HSE06 on r2SCAN geometries run on amorphous In-Ga oxide (In:Ga = 2:1), O atom (bonded to 3 In and 1 Ga; 2.75 Å from the defect) at interstitial H (charge -1; as H on metal; nearest metals Ga at 1.8 Å, In at 1.9 Å, Ga at 2.5 Å, Ga at 2.9 Å and Ga at 3.1 Å) (remark: such values missed their lab check; a learned potential made the glass; usually not the lowest form at this charge) finished: ¹⁷O NMR quadrupolar coupling parameter C_Q = 1.96 MHz
r2SCAN run on a-In-Ga-O (cation ratio In:Ga = 1:5), O atom (bonded to 3 Ga; 2.52 Å from the defect) at an O vacancy (charge +2; the missing O was bonded to 2 In and 2 Ga; nearest metals Ga at 1.7 Å, Ga at 2.2 Å, In at 2.5 Å, In at 2.9 Å and Ga at 3.1 Å) (remark: such values missed their lab check; a learned potential made the glass; includes a lasting rearrangement of the glass) finished: ¹⁷O NMR quadrupolar coupling parameter C_Q = 3.70 MHz, asymmetry parameter of the nuclear quadrupole interaction = 0.62
HSE06 on r2SCAN geometries run on a-InGaZnO (In:Ga:Zn = 2:3:1), O atom (bonded to 3 In and 1 Ga; 2.71 Å from the defect) at interstitial H (charge -1; as H on metal; nearest metals Ga at 1.6 Å, In at 2.0 Å, Zn at 3.0 Å, Ga at 3.1 Å and In at 3.5 Å) (remark: such values missed their lab check; a learned potential made the glass; usually not the lowest form at this charge; includes a lasting rearrangement of the glass) finished: ¹⁷O NMR quadrupolar coupling parameter C_Q = -2.72 MHz
r2SCAN run on a-In-Zn-O (cation ratio In:Zn = 1:3), O atom (bonded to 4 Zn; 3.04 Å from the defect) at an O vacancy with one H 3.0 Å away (charge -1; as H on metal; the missing O was bonded to 1 In and 3 Zn; the metals nearest to the vacant site are Zn at 1.4 Å, Zn at 1.5 Å, In at 2.1 Å, Zn at 2.5 Å and Zn at 3.2 Å) (remark: such values missed their lab check; a learned potential made the glass; it may ionize in a larger cell; metals trap two of the electrons, and in HSE06 such forms are almost never as stable as charge +1) finished: ¹⁷O NMR quadrupolar coupling parameter C_Q = -2.33 MHz, asymmetry parameter of the nuclear quadrupole interaction = 0.88
r2SCAN run on amorphous Ga2O3, O atom (bonded to 4 Ga at 1.95 to 2.10 Å), defect-free, quenched sample 7 (remark: such values missed their lab check; a learned potential made the glass) finished: ¹⁷O NMR quadrupolar coupling parameter C_Q = 1.57 MHz, asymmetry parameter of the nuclear quadrupole interaction = 0.39
HSE06 on r2SCAN geometries run on a-InGaZnO (In:Ga:Zn = 2:1:3), O atom (bonded to 3 Zn; 3.03 Å from the defect) at an O vacancy holding one H (charge -1; as H on metal; the missing O was bonded to 2 In and 2 Zn; nearest metals Zn at 1.5 Å, In at 1.7 Å, Zn at 2.1 Å, In at 2.5 Å and In at 3.5 Å) (remark: such values missed their lab check; a learned potential made the glass; it may ionize in a larger cell; metals trap two of the electrons, and in HSE06 such forms are almost never as stable as charge +1) finished: ¹⁷O NMR quadrupolar coupling parameter C_Q = 4.92 MHz
LAK on r2SCAN geometries run on a-InGaZnO (In:Ga:Zn = 5:1:3), O atom (bonded to 1 In and 2 Ga; 2.80 Å from the defect) at interstitial H (charge +1; as a hydroxyl; nearest metals Ga at 2.3 Å, In at 2.5 Å, Ga at 2.8 Å, In at 2.9 Å and Zn at 3.0 Å) (remark: such values missed their lab check; a learned potential made the glass; includes a lasting rearrangement of the glass) finished: ¹⁷O NMR quadrupolar coupling parameter C_Q = 4.07 MHz
r2SCAN run on a-Ga-Zn-O (cation ratio Ga:Zn = 1:2), O atom (bonded to 1 Ga and 3 Zn; 3.41 Å from the defect) at an O vacancy holding one H (charge +1; as H on metal; the missing O was bonded to 1 Ga and 3 Zn; nearest metals Ga at 1.8 Å, Zn at 2.3 Å, Zn at 2.4 Å, Zn at 2.5 Å and Zn at 3.6 Å) (remark: such values missed their lab check; a learned potential made the glass; the sign means little, as η is near 1) finished: ¹⁷O NMR quadrupolar coupling parameter C_Q = 3.06 MHz, asymmetry parameter of the nuclear quadrupole interaction = 0.91
HSE06 on r2SCAN geometries run on a-Ga-Zn-O (cation ratio Ga:Zn = 2:1), O atom (bonded to 2 Ga and 2 Zn; 2.62 Å from the defect) at an O vacancy (charge +2; the missing O was bonded to 3 Ga and 1 Zn; nearest metals Ga at 2.4 Å, Ga at 2.4 Å, Ga at 2.5 Å, Zn at 2.7 Å and Zn at 3.0 Å) (remark: such values missed their lab check; a learned potential made the glass; includes a lasting rearrangement of the glass) finished: ¹⁷O NMR quadrupolar coupling parameter C_Q = 4.87 MHz
HSE06 on r2SCAN geometries run on a-InGaZnO4 (cooling rate 270 K/ps), O atom (bonded to 2 In, 1 Ga and 1 Zn; 3.98 Å from the defect) at an O vacancy holding one H (charge -1; as H on metal; the missing O was bonded to 1 In, 1 Ga and 2 Zn; nearest metals Ga at 1.7 Å, Zn at 1.9 Å, In at 2.1 Å, Zn at 2.2 Å and Zn at 3.4 Å) (remark: such values missed their lab check; a learned potential made the glass; metals trap two of the electrons, and in HSE06 such forms are almost never as stable as charge +1; the sign means little, as η is near 1) finished: ¹⁷O NMR quadrupolar coupling parameter C_Q = 2.96 MHz
HSE06 on r2SCAN geometries run on a-Ga-Zn-O (cation ratio Ga:Zn = 1:1), O atom (bonded to 1 Ga and 2 Zn; 1.76 Å from the defect) at an O vacancy (charge +2; the missing O was bonded to 2 Ga and 1 Zn; nearest metals Zn at 2.0 Å, Ga at 2.2 Å, Ga at 2.9 Å, Zn at 3.3 Å and Ga at 3.5 Å) (remark: such values missed their lab check; a learned potential made the glass) finished: ¹⁷O NMR quadrupolar coupling parameter C_Q = 6.17 MHz
LAK on r2SCAN geometries run on amorphous In-Ga-Zn oxide (In:Ga:Zn = 1:4:1), O atom (of a hydroxyl; neighbours Ga at 1.95 Å (which has 4 O), Zn at 2.23 Å (5 O), In at 2.42 Å (5 O); H at 0.984 Å; 0.98 Å from the defect) at an O vacancy holding two H (charge +2; as one H on metal and a hydroxyl; the missing O was bonded to 1 In, 1 Ga and 1 Zn; nearest metals Ga at 2.0 Å, In at 2.2 Å, Zn at 2.2 Å, Ga at 3.2 Å and Ga at 3.8 Å) (remark: such values missed their lab check; a learned potential made the glass) finished: ¹⁷O NMR quadrupolar coupling parameter C_Q = -5.12 MHz, asymmetry parameter of the nuclear quadrupole interaction = 0.73
LAK on r2SCAN geometries run on a-InGaZnO (In:Ga:Zn = 3:2:1), O atom (bonded to 2 In and 1 Ga; 3.35 Å from the defect) at an O vacancy (charge +2; the missing O was bonded to 2 In and 1 Ga; nearest metals Ga at 2.3 Å, In at 2.5 Å, In at 2.6 Å, Zn at 2.9 Å and In at 3.1 Å) (remark: such values missed their lab check; a learned potential made the glass) finished: ¹⁷O NMR quadrupolar coupling parameter C_Q = 5.17 MHz
r2SCAN run on a-InGaZnO (In:Ga:Zn = 5:1:6), O atom (bonded to 2 In and 2 Zn; 3.44 Å from the defect) at an O vacancy with one H 2.4 Å away (charge -1; as H on metal; the missing O was bonded to 1 In and 2 Zn; the metals nearest to the vacant site are Zn at 1.5 Å, Zn at 1.6 Å, In at 2.4 Å, Zn at 2.8 Å and Zn at 2.9 Å) (remark: such values missed their lab check; a learned potential made the glass; it may ionize in a larger cell; metals trap two of the electrons, and in HSE06 such forms are almost never as stable as charge +1) finished: ¹⁷O NMR quadrupolar coupling parameter C_Q = 1.36 MHz, asymmetry parameter of the nuclear quadrupole interaction = 0.57
LAK on r2SCAN geometries run on a-In-Zn-O (cation ratio In:Zn = 5:1), O atom (bonded to 3 In and 1 Zn; 2.69 Å from the defect) at interstitial H (charge -1; as H on metal; nearest metals In at 1.9 Å, In at 2.0 Å, Zn at 2.7 Å, In at 3.2 Å and In at 3.4 Å) (remark: such values missed their lab check; a learned potential made the glass; usually not the lowest form at this charge; the sign means little, as η is near 1) finished: ¹⁷O NMR quadrupolar coupling parameter C_Q = -1.86 MHz
LAK on r2SCAN geometries run on a-InGaZnO (In:Ga:Zn = 3:1:2), O atom (bonded to 1 Ga and 2 Zn; 3.49 Å from the defect) at interstitial H (charge -1; as H on metal; nearest metals Ga at 1.7 Å, In at 1.9 Å, In at 2.3 Å, Zn at 3.2 Å and Ga at 3.5 Å) (remark: such values missed their lab check; a learned potential made the glass; usually not the lowest form at this charge) finished: ¹⁷O NMR quadrupolar coupling parameter C_Q = 3.89 MHz
LAK on r2SCAN geometries run on a-InGaZnO (In:Ga:Zn = 4:2:3), O atom (bonded to 3 In and 1 Zn; 2.92 Å from the defect) at an O vacancy (charge +2; the missing O was bonded to 4 In; nearest metals In at 2.3 Å, In at 2.5 Å, In at 2.6 Å, Zn at 3.2 Å and In at 3.4 Å) (remark: such values missed their lab check; a learned potential made the glass) finished: ¹⁷O NMR quadrupolar coupling parameter C_Q = 1.82 MHz
r2SCAN run on a-Ga-Zn-O (cation ratio Ga:Zn = 5:1), O atom (bonded to 3 Ga at 1.84 to 2.02 Å), undefected host, quenched structure no. 4 (remark: such values missed their lab check; a learned potential made the glass) finished: ¹⁷O NMR quadrupolar coupling parameter C_Q = -4.80 MHz, asymmetry parameter of the nuclear quadrupole interaction = 0.77
HSE06 on r2SCAN geometries run on amorphous In-Ga-Zn oxide (In:Ga:Zn = 1:2:1), O atom (bonded to 2 Ga and 2 Zn; 3.65 Å from the defect) at an O vacancy holding one H (charge +1; as H on metal; the missing O was bonded to 1 In, 1 Ga and 1 Zn; nearest metals Ga at 1.8 Å, Zn at 2.3 Å, In at 2.6 Å, Ga at 3.2 Å and Zn at 3.3 Å) (remark: such values missed their lab check; a learned potential made the glass) finished: ¹⁷O NMR quadrupolar coupling parameter C_Q = -2.20 MHz
HSE06 on r2SCAN geometries run on a-In-Zn-O (cation ratio In:Zn = 1:5), O atom (bonded to 4 Zn at 1.88 to 2.02 Å) (the higher in coupling of 2 such), undefected host, quenched structure no. 6 (remark: such values missed their lab check; a learned potential made the glass) finished: ¹⁷O NMR quadrupolar coupling parameter C_Q = 1.43 MHz
r2SCAN run on a-In-Ga-O (cation ratio In:Ga = 1:2), O atom (bonded to 1 In and 2 Ga at 1.84 to 2.16 Å), undefected host, quenched structure no. 8 (remark: such values missed their lab check; a learned potential made the glass) finished: ¹⁷O NMR quadrupolar coupling parameter C_Q = 5.49 MHz, asymmetry parameter of the nuclear quadrupole interaction = 0.07
r2SCAN run on a-In-Zn-O (cation ratio In:Zn = 1:2), O atom (bonded to 4 Zn; 3.45 Å from the defect) at interstitial H (charge -1; as H on metal; nearest metals Zn at 1.7 Å, Zn at 1.8 Å, In at 2.9 Å, Zn at 3.0 Å and Zn at 3.2 Å) (remark: such values missed their lab check; a learned potential made the glass; usually not the lowest form at this charge) finished: ¹⁷O NMR quadrupolar coupling parameter C_Q = 1.61 MHz, asymmetry parameter of the nuclear quadrupole interaction = 0.49
r2SCAN run on a-InGaZnO (In:Ga:Zn = 3:1:1), O atom (bonded to 3 In and 1 Zn at 2.06 to 2.37 Å), undefected host, quenched structure no. 6 (remark: such values missed their lab check; a learned potential made the glass) finished: ¹⁷O NMR quadrupolar coupling parameter C_Q = 2.68 MHz, asymmetry parameter of the nuclear quadrupole interaction = 0.33
LAK on r2SCAN geometries run on a-In-Zn-O (cation ratio In:Zn = 2:1), O atom (bonded to 4 In and 1 Zn; to 3 In and 1 Zn without the defect; 3.10 Å from the defect) at an O vacancy (charge 0; the missing O was bonded to 3 In and 1 Zn; nearest metals In at 1.6 Å, Zn at 1.8 Å, In at 2.0 Å, In at 2.9 Å and In at 3.7 Å) (remark: such values missed their lab check; a learned potential made the glass; includes a lasting rearrangement of the glass) finished: ¹⁷O NMR quadrupolar coupling parameter C_Q = 1.25 MHz